Simulation summary

PBEsol ΔSCF on r2SCAN geometries gives a nearest-neighbor Ga(Si)–S(O) pair in α-quartz silicon dioxide (charge +1, atom: Ga with 3 O at 1.75 to 2.06 Å and 1 S at 2.34 Å, part of the defect) (remark: such values missed their lab check, which had only other elements) a Ga 2p binding energy minus that of gallium substituting for silicon in charge state -1 of 3.03 eV.

DD-r2SCAN predicts that a Zn(Si) center in disilicon dinitride oxide [Cmc21, #36] (total magnetic moment 1 μB for q = -1 and 0 μB for q = -2) (remark: such values missed their lab check) has a reorganisation energy λ for q = -1, starting at the q = -2 equilibrium geometry of 1.02 eV, a S (q = -1, from the q = -2 geometry) of 17, an accepting-mode phonon energy ħΩ for charge state -1, along the -1/-2 configuration coordinate of 52 meV, a reorganisation energy λ for q = -2, starting at the q = -1 equilibrium geometry of 1.15 eV, a S (q = -2, from the q = -1 geometry) of 17 and an accepting-mode phonon energy ħΩ for charge state -2, along the -1/-2 configuration coordinate of 58 meV.

CCSD(T)//ωB97X-D3(BJ) gives the reaction In(NH3)(g) → In(g) + NH3(g) (remark: not checked against measurements) a bond strength (BDE, 0 K) of 0.23 eV.

r2SCAN + a Boltzmann size-effect model predicts that YRu2Si2 [I4/mmm, #139] ((101)-oriented single crystal, current in the (101) plane at 90° to [010], completely diffuse boundary scattering at the surfaces) (remark: not checked against measurements; its bulk resistivity comes from a calculation that missed its lab check) has an electrical resistivity at T = 295 K for a square cross-section interconnect line with 5 nm width of 29.6 μΩ-cm, an electrical resistivity at T = 295 K for a square cross-section interconnect line with 10 nm width of 21.0 μΩ-cm and an electrical resistivity at T = 295 K for a square cross-section interconnect line with 20 nm width of 16.5 μΩ-cm.

PBE0-D3(BJ)//ωB97X-D3(BJ) gives the gas-phase dissociative ionization e⁻ + InMe3(SMe2) → InMe2(SMe2) + CH3⁺ + 2 e⁻ (remark: not checked against measurements) a thermochemical threshold at 0 K of 12.69 eV.

r2SCAN gives vacant O site near the boundary between non-crystalline HfO2 and non-crystalline InGaZnO4 (layer: amorphous HfO2, distance from interface 2: 0.7 Å, bonded atoms: 2 Hf + 1 Zn) (remark: one site in one model; shallow levels aren't counted; a lower structure may be missing) a thermodynamically stable charge state for all Fermi levels in the gap of amorphous InGaZnO4 of 2 e.

r2SCAN gives Si on C's site next to interstitial H in C [Fd-3m] (charge +1, C1 symmetry) an average H–C bond length (2 bonds of the defect H, 96-site supercell, single k-point) of 1.135 Å and a total spin moment m_spin of 0 μB.

LAK on r2SCAN geometries gives an O atom (of a hydroxyl; neighbours Zn at 2.00 Å (which has 4 O), Ga at 2.17 Å (5 O), In at 2.17 Å (5 O); H at 0.977 Å; 0.98 Å from the defect) at interstitial H (charge -1; as a hydroxyl; nearest metals Zn at 2.3 Å, In at 2.6 Å, In at 2.7 Å, In at 2.8 Å and Ga at 2.9 Å) in amorphous InGaZnO4 of low density (4.75 g/cm³) (remark: such values missed their lab check; a learned potential made the glass; metals trap two of the electrons, and in HSE06 such forms are almost never as stable as charge +1; includes a lasting rearrangement of the glass) a C_Q(¹⁷O) of -6.50 MHz and an asymmetry parameter of the nuclear quadrupole interaction of 0.23.

dielectric-dependent range-separated hybrid r2SCAN gives tungsten atom replacing molybdenum next to a missing tellurium atom in a free-standing 2H-MoTe2 monolayer (remark: such values missed their lab check) a donor level (+1/0) above Ev of -0.29 eV, a donor ionization energy (+1/0) of 2.19 eV, a CTL (+1/0) w.r.t. vacuum of -5.69 eV, an acceptor ionization energy (0/−1) of 1.34 eV, an acceptor level (0/−1) below Ec of 0.56 eV and a CTL (0/-1) w.r.t. vacuum of -4.06 eV.

HSE06 ΔSCF on r2SCAN+rVV10 geometries predicts that an N atom (in C4H12N, which has no bond to the surface; bonded to 3 H and C; donating 2 H bonds to O) of reacted BuNH2 (turned into C4H12N (with H from the slab, with no bond to the surface)) on hydroxylated anatase TiO2(001), with 4.7 terminal OH per nm² (coverage 0.78 per nm²) (remark: the real surface's full reconstruction is left out; other products may be lower) has a N 1s core ionization energy (relative to the vacuum level of the surface with no adsorbate, calibrated using one experimental peak) of 407.35 eV.

transition-state theory with Eckart tunneling on ωB97M-V//ωB97X-D3(BJ) gives the silylation channel of the gas-phase AlF3 + SiH2Cl2 reaction leading to Al(SiHCl2)F2 + HF (remark: not checked against measurements) a log10 of the reaction efficiency k/k_coll at 100 °C in the high-pressure limit of -28.3, a log10 of the reaction efficiency k/k_coll at 200 °C in the high-pressure limit of -23.2, a log10 of the reaction efficiency k/k_coll at 300 °C in the high-pressure limit of -19.9 and a log10 of the reaction efficiency k/k_coll at 400 °C in the high-pressure limit of -17.5.

r2SCAN on HSE06 geometries gives a vacancy of O next to a vacancy of O in monoclinic HfO2 [P21/c] (charge -3, spin 1/2, on the O site with 4 Hf at a mean 2.20 Å and the O site with 4 Hf at a mean 2.20 Å, about Ci symmetry, nucleus: O with 3 Hf at 2.03 to 2.12 Å, 5.14 Å from the atom with the most spin, mean of 2 alike) a ¹⁷O quadrupole coupling constant of -0.88 MHz and a Voronoi spin population of the atom of 0.005 electrons.

TASK on r2SCAN+rVV10 geometries gives a shorted capacitor of tetragonal (P4mm) KNbO3 (001) between SrO-ended SrIrO3(001) electrodes (17 cation planes thick, ending in NbO2, cubic perovskite SrIrO3 strained to fit the film, abrupt single-domain model) (remark: not checked against measurements; sensitive to the k-mesh; carriers spilled into the film in r2SCAN+rVV10, so barriers and fields reflect a pinned band edge, not the interface) an electric field in the film perpendicular to the interfaces (positive in the polarisation direction) of -2.3 MV/cm.

DD-PBE0 gives H_i in amorphous Ga2O3 (N = 180 atoms, sample 6) (remark: a learned potential made the glass; not checked against measurements) an energy below the CB edge at which the formation energies of the most stable +1 site and the most stable -1 site cross (hydride only for charge -1) of 0.11 eV and a thermodynamic (+1/-1) level measured downwards from the conduction band minimum, with the site optimized separately for each charge state of 0.34 eV.

optB88-vdW//rev-vdW-DF2 gives the reaction Al(C2H5)(Cp)* → Al(C2H5)* + (Cp)* on Al/Rh-terminated RhAl(110) (remark: this method puts whole depositions too far uphill) a ΔE_rxn (species adsorbed separately) of -0.03 eV.

PBEsol on HSE06 geometries gives Fe on Si's site in 4H-SiC [P63mc] (4H polytype, charge +1, spin 3/2, on the hexagonal site of Si, about C3v symmetry, nucleus: Fe with 4 C at 1.94 to 1.95 Å, part of the defect and with the most spin) (remark: the ground state is unsure; not a gapped ground state in this method) a Voronoi spin population of the atom of 2.525 electrons.